First-principles data

At the r²SCAN+rVV10 level, Ti_2 on graphene (most favorable adsorption geometry found, cluster unreacted with the surface) (remark: this method missed its lab check) shows an Eb/n relative to isolated adatoms (positive = attractive) of 0.75 eV, an E_(N−1) + E1 − EN (adsorbed clusters and isolated adatom) of 1.50 eV, an energy per metal atom referenced to the bulk phase of the metal of 2.65 eV and a binding energy per atom relative to free atoms (positive = bound) of 2.22 eV. According to PBEsol (partly with r²SCAN force constants) + T-matrix and Boltzmann transport, Mn on Ge's site in zinc-blende GeSi in F-43m (ordered model, neutral, 3 unpaired electrons, 1e20 defects/cm³) (remark: the same calculation in r2SCAN missed its lab check; leaves out scattering by the defect's spin or reorientation; rough, as its electronic state depends on the k-points; the real, disordered material conducts heat much less well) has a phonon heat conductivity at a temperature of 200 K of 32.1 W/mK, a phonon heat conductivity at a temperature of 400 K of 21.5 W/mK and a phonon heat conductivity at a temperature of 600 K of 16.8 W/mK. According to r²SCAN+rVV10, antipolar orthorhombic (Pbca) ZrO2 with Ta on 12.5% of the cation sites and compensating vacancies on 3.12% of the cation sites (stress-free, one quasi-random Zr27Ta4O64 cell) (remark: not checked against measurements) has a ΔE vs. Pca2_1 of -12.7 meV per formula unit. According to HSE06//r²SCAN+rVV10, initially bare wurtzite-structure ZnO(10-10) in which each of 3.0 O per nm² has been replaced by 2 Br (1.34 nm^2 surface supercell) (remark: a rebuilt layer, which a real surface needn't reach) has a ΔE_vac vs. the unmodified surface (referenced to the potential deep in the slab) of 0.72 eV. According to PBEsol, interstitial carbon at the basal-plane ⟨a⟩-type edge dislocation in Ru in P63/mmc, #194 (b = 1/3⟨11-20⟩, line direction ⟨1-100⟩, slip plane (0001), one defect per 9.3 Å of dislocation line) has a C nearest-neighbour distance in bulk of 1.99 Å and a Löwdin partial charge of C in bulk material of -0.61 e. According to r2SCAN, Cu on the C site (CuC) in 4H-SiC (4H polytype, Cu displaced from the quasi-cubic C site, q = +3) has a Cu displacement from the ideal lattice site of 0.53 Å. According to RPBE, SiO2 in P3121, #152 (α-quartz phase, strained along the (11-20) normal, zero transverse strain) has a Cauchy stress at 6% tensile strain of 9.31 GPa, a Cauchy stress at 9% tensile strain of 14.8 GPa, a Cauchy stress at 12% tensile strain of 20.1 GPa, a Cauchy stress at 15% tensile strain of 24.9 GPa, a Cauchy stress at 18% tensile strain of 29.2 GPa and a Cauchy stress at 21% tensile strain of 32.9 GPa. At the r2SCAN level, an O atom (bonded to 1 In and 3 Zn at 1.92 to 2.14 Å) in amorphous In-Ga-Zn oxide (In:Ga:Zn = 1:3:6) (defect-free, quenched sample 3) (remark: such values missed their lab check; a learned potential made the glass) shows a ¹⁷O quadrupole coupling constant (C_Q) of -1.80 MHz and an asymmetry parameter of the nuclear quadrupole interaction of 0.85. According to LAK on r²SCAN geometries, an O atom (bonded to 3 In at 2.07 to 2.19 Å) in amorphous form of In2O3 (defect-free quenched configuration #4) (remark: such values missed their lab check; a learned potential made the glass) has a ¹⁷O quadrupole coupling constant (C_Q) of 5.61 MHz. According to HSE06 on r²SCAN+rVV10 geometries, wurtzite Al0.67Sc0.33N with 2.08% Ca on the cation sublattice and 2.08% O on the anion sublattice (zero external stress, single Al31Sc16CaN47O SQS cell, lowest-lying free (unconstrained) switching path found, 48-f.u. cell) (remark: not checked against measurements) has a polarization switching barrier of 61.2 meV per formula unit. At the r²SCAN+rVV10 level, Cu on Pt's site in free-standing monolayer 1T-PtSe2 (remark: such values missed their lab check) shows a (-/2-) defect level above the top of the valence band of 2.23 eV, a (-/2-) defect level below the bottom of the conduction band of -0.65 eV and a position of the -1/-2 defect transition level relative to E_vac of -3.73 eV. According to transition-state theory on CCSD(T)//PBE0-D3(BJ), the gas-phase reaction IrCp(chd) + H2 → IrH(chd) + CpH (chd: 1,3-cyclohexadiene) (remark: not checked against measurements; the saddle lies below the separated products; oxidative addition wasn't searched) has a log10 of the rate per molecule in s⁻¹ at a co-reactant partial pressure of 100 Pa and 200 °C of -16.7, a log10 of the rate per molecule in s⁻¹ at a co-reactant partial pressure of 100 Pa and 300 °C of -12.0 and a log10 of the rate per molecule in s⁻¹ at a co-reactant partial pressure of 100 Pa and 400 °C of -8.7. According to r²SCAN-D4/SMD//B3LYP-D4, the aqueous Si(OH)F2-OSiH3 + NH3 reaction (Si–O cleavage, SiO2 cluster model) (associative pathway, 3 additional explicit waters, etchant concentration 1 mol/L) (remark: this method missed its lab check) has an effective activation Gibbs energy at 25 °C (maximum rise above the lowest preceding minimum, reactants and off-path minima included) of 69.4 kJ/mol and a log10 of the pseudo-first-order Eyring rate constant per bond in s⁻¹ at 25 °C and 1 mol/L etchant of 0.6. According to RPBE//r²SCAN+rVV10, the reaction 1/2 O2(g) → O(surface) on initially bare Rh(100), after adsorbing 20.9 O per nm² (1.15 nm² cell) (remark: r2SCAN+rVV10 missed its lab check; a rebuilt layer, which a real surface needn't reach; its electronic state is in doubt; r2SCAN+rVV10's magnetism here may be an artefact; this coverage is unstable against its neighbours, or a lower structure was missed) has an average reaction energy from zero to this coverage of -0.89 eV and a mean ΔE_rxn from 13.9 nm⁻² up to this coverage of -0.33 eV. According to r²SCAN-D4/SMD//B3LYP-D4, the Ge(SiH3)2(OH)-SiH3 + H2O2 reaction in water (Ge–Si bond oxidation, cluster model of SiGe) (stepwise oxidation mechanism, 3 additional explicit waters, etchant concentration 1 mol/L) (remark: this method missed its lab check) has a product-complex free energy at 25 °C, referenced to the free reactants of -418.7 kJ/mol. At the r²SCAN+rVV10 level, MoO2Cl2 adsorbed on bare bixbyite Y2O3(111) (coverage 0.52 per nm², reacted: split into MoO2Cl (on O and Y) and Cl (on Y), 1 Mo-Cl bond opened) (remark: not checked against measurements; other products may be lower) shows a reactive adsorption energy from the gas (negative if exothermic) of -4.35 eV. According to B3LYP-D4/C-PCM, the third transition state in the aqueous cleavage of the Si-Si bond of SiH2(OH)-Si(SiH3)2GeH3 (a cluster model of SiGe) by HF2⁻ (3 further explicit waters, etchant at 1 mol/L, associative path; at this point: Si-Si breaks and H transfer) has an internuclear distance of the scissile Si–Si bond to the leaving group of 2.988 Å and a magnitude of the imaginary frequency ν‡ of 50 cm-1. According to transition-state theory on r²SCAN-D4//PBE0-D3(BJ), the gas-phase reaction SiHCl3 + HF → SiHFCl2 + HCl (remark: not checked against measurements; the barrier from the reactants' complex may be much higher) has a log10 of the rate per molecule in s⁻¹ at a co-reactant partial pressure of 100 Pa and 200 °C of -7.2, a log10 of the rate per molecule in s⁻¹ at a co-reactant partial pressure of 100 Pa and 300 °C of -5.4 and a log10 of the rate per molecule in s⁻¹ at a co-reactant partial pressure of 100 Pa and 400 °C of -4.1. According to PBEsol ΔSCF on r²SCAN geometries, a Hf atom (bonded to 6 O at 2.07 to 2.25 Å; 2.6 Å into the orthorhombic Hf0.5Zr0.5O2 from the electrode's outer plane that the polarization points towards) in a stack of o-phase Hf0.5Zr0.5O2 with W(001) top and bottom electrodes (remark: atoms' shifts narrowly missed their lab check; one small model of the interface; a final state screened by an electron from the metal, up to 1 eV under the poorly screened one; the oxide's binding energies are probably too high) has an EB^F(Hf 4f, solid) − EB^V(Hf 4f, HfF4 gas) of -8.81 eV. At the PBEsol level, a Ruddlesden-Popper Sr2TiO4 supercell (4 f.u.) containing 1 La on the Sr sublattice and 1 Sc on the Ti sublattice (lowest arrangement found, stress-free, space group P1, the ideal Ruddlesden-Popper cell's axes a ≤ b) (remark: the same calculation in r2SCAN+rVV10 missed its lab check; the cell is polar, so this may be a frozen ferroelectric's response) shows a soft-mode frequency along the a axis of 67 cm-1, a soft-mode frequency along the b axis of 65 cm-1, a c-axis soft-mode frequency of 210 cm-1, a soft-mode fraction of the ionic dielectric constant along a of 0.16, a soft-mode fraction of the ionic dielectric constant along b of 0.22 and a soft-mode fraction of the ionic dielectric constant along c of 0.17. At the RPA+rSE@PBEsol//r²SCAN+rVV10 level, H2O on clean monoclinic HfO2(001) (coverage 0.95 × 10¹⁴ cm⁻², molecular state) (remark: not checked against measurements; the surface is metastable, as it has a lower form; at best metastable, as a reacted form is lower in r2SCAN+rVV10) shows an adsorbate binding energy Eb (more negative = stronger binding) of -1.62 eV. According to PBEsol, the type-B ledge (close-packed, with a triangular microfacet as its riser) on the (111)-oriented surface of Al3Sc (L12 structure, unreconstructed, one layer high, from the vicinal (221) surface with terraces 8.3 Å wide, second lowest-energy edge termination in PBEsol at midway chemical potentials, whose least coordinated atom is Al with 7 neighbours, with 0.33 fewer Sc atoms per period than the crystal and its terraces would have) has a relaxation-induced lowering of the step energy E_step per repeat unit along the edge of 123 meV, a total coordination deficit per step period relative to the terraces (r_cut = 3.46 Å) of 4, a translational period parallel to the ledge of 5.76 Å and a step height of 2.35 Å. According to LAK on r²SCAN geometries, an In atom (neighbours O at 2.13, 2.13, 2.14, 2.15, 2.34 and 2.35 Å; nearest metal Zn at 2.97 Å; 4.88 Å from the defect) at an O vacancy (charge +1; the missing O was bonded to 2 Ga and 1 Zn; nearest metals Ga at 1.8 Å, Zn at 2.1 Å, Ga at 2.5 Å, In at 3.4 Å and In at 3.7 Å) in InGaZnO4 in a low-density amorphous state at 5.24 g/cm³ (remark: not checked against measurements; a learned potential made the glass; the isotropic part lacks core polarization; this form is never the stable one in HSE06) has an isotropic hyperfine constant A_iso of ¹¹⁵In of 43.2 MHz, a principal hyperfine parameter Aii of ¹¹⁵In (smallest in magnitude) of 41.8 MHz, a principal value of A(¹¹⁵In) with the second-largest magnitude of 41.9 MHz and a ¹¹⁵In A-tensor principal value (largest by absolute value) of 45.9 MHz. At the r2SCAN level, Ge on the As site (GeAs) in ZB InAs (q = -1) (remark: the host's gap nearly or wholly closes in this functional) shows a spring constant along the Ge–In axis for each of the 4 nearest In atoms of 6.6 eV/Å². At the binary-encounter-Bethe (BEB) theory on Hartree-Fock orbitals with an ωB97M-V threshold level, gaseous CF3CH2I (name: 1,1,1-trifluoro-2-iodoethane) (remark: not checked against measurements) shows a total EI cross section (70 eV) of 11.0 Å², a total EI cross section (100 eV) of 11.0 Å², a total EI cross section (200 eV) of 9.11 Å², a total EI cross section (500 eV) of 5.61 Å² and a total EI cross section (1000 eV) of 3.48 Å². According to ωB97M-V//ωB97X-D3(BJ), gaseous RhS (name: rhodium monosulfide) (remark: the doublet is spin-contaminated, so the true gap may differ much) has an electronic energy of the S = 1/2 state relative to the S = 3/2 state of 0.28 eV. According to HSE06, Ge on the N site (GeN) in wurtzite GaN (charge +2, spin 3/2, about C3v symmetry, nucleus: Ga with 4 N at 1.92 to 1.96 Å, 5.0 Å from the atom with the most spin, mean of 6 alike) (remark: the isotropic part lacks core polarization) has an A_iso(⁶⁹Ga) of 3.11 MHz and a Ga-69 dipolar hyperfine constant A_dip (A∥ = A_iso + 2A_dip) of 1.34 MHz. According to PBE0-D3(BJ)//ωB97X-D3(BJ), the gas-phase dissociative ionization e⁻ + Mo(O)Me → MoO⁺ + CH3 + 2 e⁻ (remark: not checked against measurements; a ground state's spin is unsure) has a thermodynamic energy threshold E_thr at 0 K of 10.43 eV. According to r²SCAN+rVV10, polar orthorhombic (Pca21) Hf0.5Zr0.5O2 with Zn on 3.12% of the cation sites and compensating vacancies on 1.56% of the O sites ((001) film, in-plane biaxial strain 0%, a single quasi-random Zr16Hf15ZnO63 configuration) has an average Bader charge per Zn atom of 1.37 e, an average Bader charge per Hf atom of 2.73 e, an average Bader charge per Zr atom of 2.69 e and an average Bader charge per O atom of -1.35 e. At the PBEsol on r²SCAN+rVV10 geometries level, the Mo/o-Hf0.5Zr0.5O2/Mo stack in short circuit ((001)-oriented Pca2_1 film, (110)-oriented metal) (8 cation planes thick, ordered alloy, bcc Mo strained to fit the film, abrupt single-domain model, polarization counted from cubic fluorite, with 1 O removed for each outermost cation at its top interface, polarized toward the top interface) (remark: not checked against measurements) shows an out-of-plane internal field E_int in the film (positive if parallel to the polarization) of -4.9 MV/cm. At the scalar-relativistic LDA level, an isolated system of one neutral neon atom and one neutral lead atom (lowest state found, impact parameter b = 0, vs. Ecm) (remark: not checked against measurements; lacks spin-orbit coupling, which matters here) shows a distance of closest approach at 1 eV of 2.022 Å, a distance of closest approach at 3 eV of 1.796 Å, a distance of closest approach at 10 eV of 1.527 Å, a distance of closest approach at 30 eV of 1.280 Å and a distance of closest approach at 100 eV of 1.014 Å. According to transition-state theory on ωB97M-V//r²SCAN+rVV10, the reaction O-H* + AlMe2(OiPr) → O-AlMe2* + iPrOH (AlMe2(OiPr) = isopropoxodimethylaluminium) at a full inhibitor layer of acetic acid (bound by AcOH + OH* → C2H3O2* + H2O; 5.4 per nm²) on amorphous Al2O3 surface with an OH density of 7.2 nm⁻² (in-plane cell area 1.11 nm², pressure of the gas 10 Pa) (remark: not checked against measurements; one patch of a glass that a learned potential made; the reference layer relaxed to a lower form; the slab has a lower form; with estimated vibrations) has an Arrhenius activation energy at 250 °C, relative to the adsorbed state of 2.22 eV, a log k (base 10, k in s⁻¹) for the surface reaction from the adsorbed state at 250 °C of -8.3, a log10 of the rate constant of the reverse reaction in s⁻¹ at 250 °C of 6.6 and a log10 of the reaction probability per surface collision at 250 °C of -17.0.